Computed values

hexagonal wurtzite Ga0.67Sc0.33N(0001) slab between the Zr-terminated (111) surfaces of two ZrN electrodes shorted together, 8 cation planes across the film, ordered cation sublattice with zigzag chains of the minority species, film's in-plane lattice imposed on NaCl-type ZrN, no domain walls; r²SCAN+rVV10 (remark: the same calculation in HSE06 missed its lab check; an interface reacted; carriers spilled into the film in r2SCAN+rVV10, so barriers and fields reflect a pinned band edge, not the interface); E_C − E_F at the interface that the polarisation points away from: -0.05 eV; electron barrier Φ_e at the interface with positive bound polarization charge: 1.33 eV; hole injection barrier at the electrode from which the polarization points away: 3.52 eV; hole Schottky barrier height with polarization pointing toward the interface: 2.13 eV
amorphous indium gallium zinc oxide with an atomic ratio of In:Ga:Zn = 1:1:4, O atom (bonded to 4 Zn; 2.99 Å from the defect) at an O vacancy (charge +2; the missing O was bonded to 1 In, 1 Ga and 2 Zn; nearest metals Zn at 2.6 Å, In at 2.6 Å, Ga at 2.7 Å, Zn at 2.8 Å and Ga at 3.2 Å); DFT (r2SCAN) (remark: such values missed their lab check; a learned potential made the glass); ¹⁷O NMR quadrupolar coupling parameter C_Q: 1.91 MHz; η (EFG): 0.41
cubic diamond (carbon), Al-C pair (Al_C–C_i), charge -2, spin 1/2, about Cs symmetry, nucleus: Al with 5 C at 1.80 to 2.04 Å, part of the defect, 2.4 Å from the atom with the most spin; r²SCAN on HSE06 geometries (remark: the isotropic part lacks core polarization); ²⁷Al Fermi contact coupling A_iso: 5.17 MHz; ²⁷Al anisotropic hyperfine constant b (A∥ = a + 2b): 1.09 MHz
wurtzite AlN (P63mc), C on N's site next to Sc on Al's site, charge 0, spin 1/2, about C3v symmetry, nucleus: Al with 3 N at 1.88 to 1.90 Å and 1 C at 1.95 Å, 1.95 Å from the atom with the most spin, mean of 3 alike; hybrid DFT (HSE06); aluminum-27 nuclear quadrupole coupling eQV_zz/h: 3.07 MHz; quadrupole asymmetry parameter: 0.73; spin-up minus spin-down electron count in the atom's Voronoi cell: 0.007 electrons; s contribution to the site's PAW-sphere spin magnetisation: -0.003 electrons; spin-up minus spin-down p occupation in the atom's PAW sphere: -0.003 electrons; d-projected spin magnetization within the atom's PAW sphere: 0.006 electrons
rutile germanium(IV) oxide, F-N pair (F_O–N_O), charge +1, spin 1/2, about C2v symmetry, nucleus: Ge with 5 O at 1.86 to 1.88 Å and 1 N at 1.97 Å, 1.97 Å from the atom with the most spin; r²SCAN on HSE06 geometries; e²qQ/h of ⁷³Ge: -11.8 MHz; spin-up minus spin-down electron count in the atom's Voronoi cell: -0.009 electrons
α-quartz SiO2(0001) with 9.7 geminal silanols per nm², then modified (added HCl: 4.2 per nm²), recoil ejection of H2O from the surface, kick along the outward normal to the group H2O as a whole, which has 1 O-Si bond to the surface and whose O lies 3.30 Å below the highest atom, 1.44 nm² cell at 0 K, one trajectory after a recoil of 7.016 eV; r²SCAN molecular dynamics (remark: may be off, as the trajectory didn't conserve energy well); normal kinetic energy of H2O at 197.91 fs: 0.41 eV; normal kinetic energy of H2O at 220.92 fs: 0.51 eV; normal kinetic energy of H2O at 241.45 fs: 0.57 eV
In-Zn-O in the amorphous phase (In:Zn at. ratio 1:2), In atom (bonded to 6 O; 3.36 Å from the defect) at an O vacancy holding one H (charge +1; as H on metal; the missing O was bonded to 2 In and 2 Zn; nearest metals Zn at 1.9 Å, In at 2.3 Å, Zn at 2.6 Å, In at 2.7 Å and Zn at 3.1 Å); HSE06 on r²SCAN geometries (remark: such values missed their lab check, which had only other elements; a learned potential made the glass); QCC C_Q for In-115: 174 MHz
BaF2(111) surface, reaction BaH* + F* → Ba vacancy + BaHF(g) at a top Ba atom (originally bonded to 7 F), cell area 1.48 nm²; rev-vdW-DF2//r²SCAN+rVV10 (remark: not checked against measurements); etch product desorption energy: 5.41 eV
gaseous Zn(Me-amd)2, name: bis(N,N'-dimethylacetamidinato)zinc; binary-encounter-Bethe (BEB) theory on G0W0 levels//ωB97X-D3(BJ) (remark: not checked against measurements); electron-impact total ionization cross section (TICS) at 8 eV: 0.213 Å²; electron-impact total ionization cross section (TICS) at 10 eV: 1.13 Å²; electron-impact total ionization cross section (TICS) at 12 eV: 2.63 Å²; electron-impact total ionization cross section (TICS) at 15 eV: 5.73 Å²; electron-impact total ionization cross section (TICS) at 20 eV: 12.8 Å²; electron-impact total ionization cross section (TICS) at 30 eV: 23.1 Å²
CCF2 on Ir(100); rev-vdW-DF2; net Bader charge of the adsorbate: -0.54 e; work function shift on adsorption at 1 adsorbate per 1.19 nm²: 0.10 eV; highest harmonic wavenumber of the adsorbate: 1274 cm⁻¹
Hf(cyclo[CCHCHCHCH])Cp adsorbed on Hf/N-terminated HfN(100); rev-vdW-DF2 (remark: this method missed its lab check); formation energy (reference species: Hf(s), CH4(g), H2(g)): 8.79 eV
Pt(111) (clean surface), Mo atom (in Cl3MoO; bonded to O and 3 Cl, and to Pt of the surface) of the adsorbed product of the step MoOCl4 → MoOCl3* + Cl*, surface coverage 0.94 nm⁻²; r²SCAN ΔSCF on r²SCAN+rVV10 geometries (remark: not checked against measurements; the program warned about the relaxation's electronic state; the product may have lower forms; about the mean of a spin-split line; less sure for a transition metal in a compound); work-function-corrected Mo 3d5/2 binding-energy shift (φ of the adsorbate-free surface added) relative to Mo coordinated by O and 4 Cl in the free MoOCl4 molecule: -4.92 eV; initial-state part of the Mo 3d5/2 shift (relative to Mo bonded to O and 4 Cl in gaseous MoOCl4, after adding the adsorbate-free surface's work function): -1.88 eV; final-state (screening) part of the Mo 3d5/2 shift (relative to Mo bonded to O and 4 Cl in gaseous MoOCl4, after adding the adsorbate-free surface's work function): -3.04 eV
Ti replacing Co at the commensurate interface of B20 CoSi(001) with O-terminated α-quartz SiO2(0001), substitutional on Co (0.7 Å from the interface plane, one solute per 1.54 nm²), 8:7 commensurate cells, misorientation 0°, SiO2 strains 2.9% and 1.8%; DFT (r2SCAN) (remark: not checked against measurements; an idealized interface, with no sites tried inside the SiO2; the partner has distorted; r2SCAN probably overstates its magnetism; the host has moments that may be an artifact; the interface was relaxed in a higher electronic state); E_seg vs. substitutional solute in bulk CoSi (E_seg < 0: segregation favored): -1.64 eV
monoclinic HfO2(-111) with hydroxyl coverages of 2.3 OH/nm² (terminal) and 2.3 OH/nm² (bridging), reaction O-H* + V(NMe2)4 → O-V(NMe2)3* + HNMe2 (first ligand exchange), surface supercell of 1.31 nm²; ωB97M-V//r²SCAN+rVV10 (remark: not checked against measurements); reactant adsorption energy (negative if bound): -1.48 eV; net reaction energy including product desorption, from separated reactants to separated products: -1.55 eV; energy of reaction from isolated reactants to isolated products, at the best site identified: -2.80 eV; E_rxn with the gaseous product still adsorbed, relative to the separated reactants: -2.22 eV; desorption energy of the gaseous product: 0.67 eV
zircon (ZrSiO4), N at the O position; hybrid DFT (HSE06) (remark: a further charge may be stable; not checked against measurements); lowest thermodynamically stable charge state: -1 e
rhodium interstitial in amorphous MgSiO3, charge state q = -1, electron chemical potential at midgap, average over the cells' most stable sites; r²SCAN+rVV10 on r²SCAN geometries (remark: not checked against measurements; a learned potential made the glass); heat of solution relative to bulk Rh: 3.74 eV; solution energy relative to a free Rh atom: -2.05 eV
reaction Sc(acac)3* → Sc(acac)2* + acac* on Al/Sc-terminated Al3Sc(111) precovered with 3.4 C2H5 per nm², 2.03 nm² cell, acac: acetylacetonate; r²SCAN+rVV10//rev-vdW-DF2 (remark: the same calculation in rev-vdW-DF2 missed its lab check on clean surfaces' barriers; DFT didn't follow the whole path); apparent activation energy relative to the gas-phase reactant: -0.61 eV; ΔE_TS relative to the clean surface (gas-phase reference for both): 1.77 eV
the reaction Co(acac)3(g) + Si2H6(g) → CoSi2(s) + 3 CH3CCH(g) + 6 CO(g) + 15/2 H2(g), acac: acetylacetonate; optB88-vdW//rev-vdW-DF2 (remark: this method missed its lab check, putting depositions too far uphill); ΔE_elec of reaction: 13.19 eV; Gibbs free energy of reaction at 200 °C and 1 bar partial pressure of each gas: 1.36 eV; Gibbs free energy of reaction at 300 °C and 1 bar partial pressure of each gas: -0.73 eV; Gibbs free energy of reaction at 400 °C and 1 bar partial pressure of each gas: -2.83 eV
In-Zn-O in the amorphous phase (In:Zn at. ratio 1:3), In atom (bonded to 5 O; to 6 O without the defect; 2.73 Å from the defect) at an O vacancy (charge +2; the missing O was bonded to 3 In and 1 Zn; nearest metals In at 2.0 Å, Zn at 2.3 Å, In at 2.4 Å, In at 2.7 Å and In at 3.5 Å); DFT (r2SCAN) (remark: not checked against measurements; a learned potential made the glass; includes a lasting rearrangement of the glass; without the cell's charged background, about 0.2 eV higher per unit of positive charge; with the core hole its sign may differ); In 1s binding energy shift without final-state effects, relative to the In average in the defect-free film: 0.03 eV; initial-state contribution to the In 1s binding energy shift, referenced to the same atom with no defect present: 0.04 eV
RuF5 + BCl3 → RuClF4 + BCl2F (gas-phase ligand exchange); CCSD(T)//ωB97X-D3(BJ) (remark: not checked against measurements); ΔH_rxn at 298 K: -130.8 kJ/mol
SiHF3 on Rh(100); r²SCAN+rVV10//rev-vdW-DF2 (remark: the same calculation in rev-vdW-DF2 missed its lab check; some starts fell apart, so it may be short-lived); E_ads (negative if bound): -0.34 eV; formation energy relative to HF(g), SiH4(g) and H2(g): -4.49 eV
gas-phase protolysis Hf(N(CH3)2)3Cp + HI → Hf(N(CH3)2)3I + CpH; ωB97M-V//ωB97X-D3(BJ) (remark: this method missed its lab check on transition metals' reaction enthalpies); ΔH_rxn at 298 K: -25.0 kJ/mol; ΔG of reaction at 100 °C and 1 bar: -35.9 kJ/mol; ΔG of reaction at 200 °C and 1 bar: -38.4 kJ/mol; ΔG of reaction at 300 °C and 1 bar: -40.6 kJ/mol; ΔG of reaction at 400 °C and 1 bar: -42.6 kJ/mol
In-Ga-O in the amorphous phase (In:Ga at. ratio 2:1), In atom (bonded to 6 O at 2.12 to 2.29 Å), quenched sample no. 7, free of defects; LAK on r²SCAN geometries (remark: such values missed their lab check, which had only other elements; a learned potential made the glass); QCC C_Q for In-115: 137 MHz
amorphous In2O3, O atom (bonded to 4 In; to 3 In without the defect; 2.68 Å from the defect) at interstitial H (charge -1; as a hydroxyl; nearest metals In at 2.5 Å, In at 2.6 Å, In at 2.8 Å, In at 2.8 Å and In at 3.0 Å); DFT (r2SCAN) (remark: such values missed their lab check; a learned potential made the glass; it may ionize in a larger cell; metals trap two of the electrons, and in HSE06 such forms are almost never as stable as charge +1; includes a lasting rearrangement of the glass); ¹⁷O NMR quadrupolar coupling parameter C_Q: 2.19 MHz; η (EFG): 0.61